Calculated properties

| Formula | Space group | System | Theory | Remark | Mean distance to the nearest neighbour [Å] | Distance between the film's outermost nuclei [Å] | Shortest distance between two atoms [Å] |
|---|---|---|---|---|---|---|---|
| KHg2AlS4 | I222 | (100) surface, 12.8 Å film | DFT-HSE06 | - | 2.407 | 12.81 | 2.247 |
| NaCl-type gallium(II) telluride | - | (110) surface, 8.2 Å thick film | DFT-r2SCAN | - | 2.775 | 6.924 | 2.756 |
| BeRbCl3 | Cmc21, #36 | (010) surface, 20.6 Å thick film | DFT-HSE06 | - | 2.278 | 18.29 | 1.965 |
| Al3Cu4Ir3 | P2/m, #10 | (100) surface, 5.6 Å thick film | DFT-r2SCAN | - | 2.471 | 3.944 | 2.427 |
| CuHfSc | I4mm, #107 | (110) surface, 4.4 Å thick film | DFT-r2SCAN | - | 2.566 | 2.156 | 2.532 |
| CoFe4Mn | P3m1, #156 | (11-20) surface, 7.3 Å thick film | DFT-PBEsol | doubtful | 2.345 | 6.184 | 2.305 |
| RuZrSb | F-43m, #216 | (110) surface, 19.9 Å thick film | DFT-r2SCAN | - | 2.669 | 17.87 | 2.526 |
| Ca2SnTe3 | P-3m1 | (11-20) surface, 8.9 Å film | DFT-HSE06 | - | 3.017 | 7.014 | 2.933 |